Simulation summary

PBE0 predicts that orthorhombic Ga5NP3As (Imm2, #44) has a calculated band gap of 1.9 eV.